Calculated properties

Within r2SCAN shifted to the HSE06 gap, SmMo2O7F (P2/c, #13) (remark: 4f levels left out) is found to have a photon energy hν at the 1 per micron onset of direct absorption of 4.82 eV, a calculated optical absorption onset relative to E_g of 0.18 eV, a photon energy hν at the 10 per micron onset of direct absorption of 5.07 eV, a linear absorption coefficient (direct transitions, 589 nm) of 0.00 per μm and an ideal solar cell efficiency η (thickness L = 0.5 μm, direct absorption) of 0.0 %. Sr2Y2Sn2S (I4/mmm, #139) was studied in r2SCAN, where its density of states at the Fermi energy equals 0.18 per eV per atom. Within r2SCAN, the 193Ir nuclear gamma resonance (NGR) spectrum of Co3Ni4Ir2 (C2/m, #12) is found to have an Ir Mössbauer isomer shift with respect to iridium metal of 0.82 mm/s. Within r2SCAN+U, Rb2NiPd2O6 (C2/m, #12) is found to have a site-averaged Ni spin moment (incl. induced contributions) of 2 μB. Sr4PdPt (P4/mmm, #123) was studied in r2SCAN, where its luminous transmittance of a 10 nm thick film equals 49 %, its bandwidth of hyperbolic dispersion equals 0.00 eV and its avg. Im ε_inter for λ from 800 to 2500 nm equals 29. Within r2SCAN, Bi2CmO4Cl (P4/mmm, #123) is found to have a calculated energy band gap of 0.50 eV. Within r2SCAN+rVV10, Rb4BrCl3 (Cmmm, #65) is found to have a conduction-band effective mass of 0.42 m_0. Within r2SCAN, Sc5MgPd6 (Immm) is found to have an absorption cross section per unit volume of a small sphere in water from 400 to 700 nm of 33 μm²/μm³ and an absorption cross section per unit volume of a small sphere in water from 700 to 1350 nm of 4.9 μm²/μm³.